- Sc8C2N3 (C2/m): PBEsol with the coupling to phonons Sommerfeld constant γ 11.23 mJ/(mol K²)
- Ba3ZnGa (Cmcm): PBEsol with the coupling to phonons Sommerfeld constant γ 9.83 mJ/(mol K²)
- B1 holmium monosulfide: PBEsol with the coupling to phonons Sommerfeld constant γ 3.18 mJ/(mol K²)
- Bi2ZnZr6 (P-62m, #189): PBEsol with the coupling to phonons Sommerfeld constant γ 11.92 mJ/(mol K²)
- ScRu2 (P63/mmc): PBEsol with the coupling to phonons Sommerfeld constant γ 13.83 mJ/(mol K²)
- CHf3Sb (Cmcm, #63): PBEsol with the coupling to phonons Sommerfeld constant γ 6.18 mJ/(mol K²)
- SbSn4Te3 (I4/mmm, #139): PBEsol with the coupling to phonons Sommerfeld constant γ 14.47 mJ/(mol K²)
- ScTi2Al5 (P4/mmm): PBEsol with the coupling to phonons Sommerfeld constant γ 19.89 mJ/(mol K²)
- pyrite-type copper diselenide: PBEsol with the coupling to phonons Sommerfeld constant γ 7.33 mJ/(mol K²)
- GeNTi2 (P63/mmc, #194): PBEsol with the coupling to phonons Sommerfeld constant γ 6.12 mJ/(mol K²)
- Pd4Y3 (R-3, #148): PBEsol with the coupling to phonons Sommerfeld constant γ 8.15 mJ/(mol K²)
- TiNb5C5 (C2/m): PBEsol with the coupling to phonons Sommerfeld constant γ 12.12 mJ/(mol K²)
- Nb3Se8W (Pm, #6): PBEsol with the coupling to phonons Sommerfeld constant γ 43.28 mJ/(mol K²)